{"formula": "4H-SiC", "case": "Ti-O pair (TiSi–OC), 4H polytype, charge -1, spin 1/2, on the hexagonal site of C and the quasi-cubic site of Si, about Cs symmetry, nucleus: C with 3 Si at 1.84 to 1.85 Å and 1 Ti at 2.07 Å, 2.07 Å from the atom with the most spin, mean of 2 alike", "xc": "hybrid DFT (HSE06)", "¹³C Fermi contact term a [MHz]": -10.5, "¹³C anisotropic hyperfine parameter b (A∥ = a + 2b) [MHz]": -1.15, "spin density integrated over the atom's Voronoi cell [electrons]": 0.013, "atomic s spin population ρs (PAW sphere) [electrons]": -0.002, "spin-up minus spin-down p occupation in the atom's PAW sphere [electrons]": -0.005}
{"formula": "cubic diamond (C)", "case": "substitutional Be impurity (BeC), charge 0, spin 1, about Cs symmetry, nucleus: C with 3 C at 1.50 to 1.51 Å and 1 Be at 1.74 Å, with the most spin, mean of 2 alike", "xc": "r2SCAN on HSE06 geometries", "remark": "in a test radical the isotropic part was over 25% off the all-electron value", "¹³C Fermi contact term a [MHz]": 39.9, "¹³C anisotropic hyperfine parameter b (A∥ = a + 2b) [MHz]": 19.6}